Task: estimate the r²SCAN result for RbRaAs (space group Pnma).
Answer: calculated density 5.13 g/cm^3, ΔE vs. competing phases -50 meV/atom and cohesive energy 2.57 eV per atom

Q: What does r²SCAN give for Mn$_5$Rh$_4$Pt (space group R-3m)?
A: The calculated density is 10.30 g/cm^3, the ΔE vs. competing phases is 0 meV/atom, the cohesive energy is 4.86 eV per atom and the Fermi-level density of states is 0.52 per eV per atom.

Q: What does r2SCAN+U give for Sr$_2$MoO$_4$ (space group P2$_1$/c)?
A: The calculated density is 5.51 g/cm^3 and the ΔE vs. competing phases is 60 meV/atom.

Task: estimate the r²SCAN result for Hf$_2$SiN$_4$ (space group Fddd).
Answer: calculated density 8.96 g/cm^3, ΔE vs. competing phases 101 meV/atom and cohesive energy 6.80 eV per atom

Task: estimate the r2SCAN+rVV10 result for AgAu$_2$BiO (space group I4/mmm).
Answer: calculated density 13.06 g/cm^3, ΔE vs. competing phases 158 meV/atom, cohesive energy 3.57 eV per atom and Fermi-level density of states 0.43 per eV per atom

Q: What does r2SCAN+U+rVV10 give for CoSnF$_4$ (space group Pna2$_1$)?
A: The calculated density is 5.26 g/cm^3 and the ΔE vs. competing phases is 24 meV/atom.

Q: What does r2SCAN+U give for Lu$_2$VO$_5$ (space group C2/c)?
A: The calculated density is 7.50 g/cm^3 and the ΔE vs. competing phases is 79 meV/atom.

Task: estimate the r²SCAN result for Mn2Ir (space group I4/mmm).
Answer: calculated density 11.84 g/cm^3, cohesive energy 4.92 eV per atom and Fermi-level density of states 0.33 per eV per atom

Q: What does r²SCAN give for PtTi$_2$O$_6$ (space group C2/c)?
A: The calculated density is 6.14 g/cm^3, the ΔE vs. competing phases is 114 meV/atom and the cohesive energy is 5.88 eV per atom.

Q: What does r2SCAN+rVV10 give for CaMgAg$_2$Bi$_2$ (space group P2$_1$/m)?
A: The calculated density is 7.77 g/cm^3, the ΔE vs. competing phases is 94 meV/atom, the cohesive energy is 2.93 eV per atom and the Fermi-level density of states is 0.03 per eV per atom.

Task: estimate the r²SCAN result for HfZr2O6 (space group P21/c).
Answer: calculated density 7.20 g/cm^3, ΔE vs. competing phases 0 meV/atom and cohesive energy 7.63 eV per atom

Q: What does r²SCAN give for triuranium silicide (space group Immm) (without spin polarization)?
A: The calculated density is 16.49 g/cm^3, the cohesive energy is 5.43 eV per atom and the Fermi-level density of states is 2.272 per eV per atom.
Experiment gives U3Si (body-centered tetragonal, I4/mcm) a density of 15.58 g/cm³ (X-ray diffraction).

Task: estimate the PBEsol result for L10 NiCu.
Answer: calculated density 9.42 g/cm^3 and Fermi-level density of states 1.08 per eV per atom

Task: estimate the r2SCAN+rVV10 result for MnVSe$_3$F (space group Cm).
Answer: calculated density 5.30 g/cm^3, ΔE vs. competing phases 37 meV/atom, cohesive energy 4.22 eV per atom and Fermi-level density of states 0.35 per eV per atom

Q: What does r²SCAN give for Zn2PtO4 (space group Imma)?
A: The calculated density is 8.28 g/cm^3 and the cohesive energy is 4.07 eV per atom.

Q: What does r2SCAN+rVV10 give for CoTiW$_2$S$_6$ (space group Cmcm)?
A: The calculated density is 6.53 g/cm^3, the cohesive energy is 5.41 eV per atom and the Fermi-level density of states is 0.206 per eV per atom.